{"compound": "YNi2Sb2", "space_group": "P4/nmm", "system": "(100) surface, 6.5 Å film", "method": "r²SCAN+rVV10", "WF [eV]": 4.2}
{"compound": "NiSbO2", "space_group": "C2221", "system": "(110) surface, 8.8 Å film", "method": "hybrid DFT (HSE06)", "remark": "doubtful", "CBM depth below vacuum [eV]": 3.5}
{"compound": "ZnRhZrMg", "space_group": "F-43m, cubic", "method": "DFT (PBEsol)", "lowest optical phonon frequency at Γ (imaginary shown as negative) [cm⁻¹]": 105.4}
{"compound": "SnZr5Ge2", "space_group": "Fmmm, orthorhombic", "system": "Sb_Ge, 1/8 substitution", "method": "OFR2", "density of states within about 0.4 eV of the Fermi energy [states/eV per atom]": 0.944}
{"compound": "Al3Sc6InGa2N12", "space_group": "P-1", "method": "DFT (r2SCAN)", "average volume per atom [A^3/atom]": 10}
{"compound": "AlPd4Sc5", "space_group": "P4/mmm, tetragonal", "system": "(101) facet, 9.7 Å thick film", "method": "r²SCAN+SOC", "calculated Eg [eV]": 0.0}
{"compound": "cubic perovskite NbBaO3", "system": "La_Nb, 1/7 substitution", "method": "r²SCAN+D3(BJ)-ATM+SOC", "remark": "doubtful: it includes the strain energy of another functional's geometry", "ΔE_sub [eV]": -0.7}
{"compound": "TaTi3N", "space_group": "Pm-3m, cubic", "method": "hybrid DFT (HSE06)", "density of states within about 0.4 eV of the Fermi energy [states/eV per atom]": 0.424}